Calculated properties

formula	symmetry	method	remark	net spin moment [μB/atom]
SrSiN2	Pna2_1, #33	r²SCAN	-	0.00
K2Ti3F11	Pmm2	r²SCAN+U	-	0.00
EuTcB4	Cmmm, #65	r²SCAN	-	1.11
HfZn	Pm-3m, #221	r²SCAN	-	0.00
VO2	C2/m	r²SCAN	-	0.00
MgRh6As4	P-6m2	r²SCAN	-	0.00
lithium yttrium bromide	C2, #5	r²SCAN+rVV10	-	0.00
CrMoO4	Cm	r²SCAN+U	-	0.67
Ag2Se7S8	C2, #5	GGA-PBE	-	0.00
NaSr4B3N6	Im-3m	GGA-PBE	-	0.00
PbAlSnBr7	P3, #143	optB86b-vdW	-	0.00
KNaThF6	P-3, #147	GGA-PBE	-	0.00
LaPdCd2	Cmcm	GGA-PBE	-	0.00
Cs2CrTe2	P4_2/mcm, #132	r²SCAN	the magnetic order is undecided	0.80
SrCaP4O12	C2, #5	HSE	-	0.00
Cu2AlBS4	I-4, #82	HSE	-	0.00
LuThPt2	Amm2, #38	r²SCAN	-	0.00
LiClO4·H2O	C2/c, #15	r²SCAN	-	0.00
LiLu2SbO6	R3, #146	HSE	-	0.00
(CH4N2)(C2N2S4)	P1, #1	r²SCAN+D4	-	0.00
CuMnO3	P-1, #2	HSE	-	0.40
Pt5HgP	P4/mmm, #123	r²SCAN	-	0.00
Cs3BAs2	Immm	GGA-PBE	-	0.00
HfCuGe	Pnma, #62	r²SCAN	-	0.00
stannite Cu2ZnSiS4	I-42m	HSEsol	-	0.00
EuH2B2O3	P6_3cm, #185	r²SCAN	-	0.88
TlPaSe3	P6_3mc, #186	r²SCAN+rVV10	-	0.00
Fe2CoRuSb8	P2/m	r²SCAN	the magnetic order is undecided	0.00
Ni3B4	Immm, #71	r²SCAN	-	0.07
K3Ca2U3S8	R-3m, #166	r²SCAN	-	0.00
Pb2CdF6	P-3m1, #164	r²SCAN	-	0.00
Ba2CeO4	Imma, #74	r²SCAN	-	0.00